SiH3(NiPr2) adsorbed on amorphous SiO2 with 4.1 Si-CH3 per nm², coverage 0.69 per nm², intact; rev-vdW-DF2//r2SCAN+rVV10 (remark: not checked against measurements; one small patch, and a learned potential made the glass); E_ads (negative for stable adsorption) -0.54 eV